{"formula": "CH3CH2I* → CH2CH2I* + H* on EtCp-precovered Rh(111) (1.9 EtCp/nm²)", "case": "simulation cell of 1.57 nm² in the surface plane", "xc": "RPBE//rev-vdW-DF2", "remark": "the barrier may be too high, as the path starts above the reactants' lowest state; any barrier to entering the layer is left out; only an estimate, as no saddle converged; a reactant or product has no intact minimum; further bonds break past the saddle", "apparent activation energy relative to the gas-phase reactant [eV]": 1.49}
{"formula": "reaction Ru(CH2CHCH2)2(cod)* → Ru(CH2CHCH2)(CH2CHCH)(cod)* + H* on Ru(0001) precovered with 7.5 CO per nm²", "case": "1.59 nm² cell, cod: 1,5-cyclooctadiene", "xc": "rev-vdW-DF2", "remark": "this method missed its lab check on clean surfaces' barriers; any barrier to entering the layer is left out", "apparent activation energy relative to the gas-phase reactant [eV]": -1.11}
{"formula": "the reaction Ir(CH2CHCH2)(CO)3* → Ir(CH2CHCH)(CO)3* + H* on Ir(211) precovered with 7.7 CO per nm²", "case": "1.82 nm² cell", "xc": "r²SCAN+rVV10//rev-vdW-DF2", "remark": "the same calculation in rev-vdW-DF2 missed its lab check on clean surfaces' barriers; only an estimate, as no saddle converged", "apparent activation energy relative to the gas-phase reactant [eV]": -2.27}
{"formula": "HCOOH(ads) → COOH(ads) + H(ads) on Mo(110) at a CH2CHCHCH2 precoverage of 1.8 nm⁻²", "case": "simulation cell of 1.12 nm² in the surface plane", "xc": "optB88-vdW//rev-vdW-DF2", "remark": "the same calculation in rev-vdW-DF2 missed its lab check on clean surfaces' barriers; the layer has a lower arrangement that the search missed; the barrier may be too high, as the path starts above the reactants' lowest state; any barrier to entering the layer is left out", "apparent activation energy relative to the gas-phase reactant [eV]": -1.26}